| crystal | symmetry | case | theory | remark | result |
|---|---|---|---|---|---|
| (11-20)-oriented GaZnSr surface | P63/mmc, no. 194 | 4.5 Å film | HSE06 | doubtful: it includes the strain energy of another functional's geometry | surface energy 0.79 J/m2 |
| Co2Ir2Ru | - | (0001)-oriented film, about 10 Å thick (on the ordered crystal's own axes), with Ag for the outermost Ir | PBEsol | - | density of states within about 0.2 eV of the Fermi level 1.018 states/eV per atom; spin polarisation near the Fermi level -32.85 %; largest spin moment on one atom 1.236 μB |
| Zn2Cu2Ca3Sb4 | P-3m1, no. 164 | neutral Zn-on-Cu antisite (ZnCu), 44-atom cell | r2SCAN | - | density of states within about 0.4 eV of the Fermi level 0.198 states/eV per atom |
| Al2Pd5 | C2/c, no. 15 | Pt at the Pd position (PtPd) (12-fold site), 1 in 20 | LDA (VWN) | - | density of states within about 0.4 eV of the Fermi level 0.371 states/eV per atom |
| RbK2IrH6 | Fm-3m | Sr substituting for Rb, 1 in 4 | PBEsol | doubtful | net spin moment of the cell 0.407 μB; largest spin moment on one atom 0.039 μB |
| Cd5ZnO6 | P31m, no. 157 | - | r2SCAN | - | volume 15.4 Å³/atom |
| (110)-oriented Ru2GeSn surface | P4/mmm, no. 123 | 6.5 Å film | r2SCAN | - | surface energy 1.20 J/m2 |
| GaInCdO4 | Cm, no. 8 | neutral O vacancy defect (VO) (next to 1 Cd, 1 Ga and 2 In), 28-atom cell | r2SCAN | - | calculated widest gap near the Fermi level 0.987 eV; calculated gap between filled and empty levels 0.987 eV |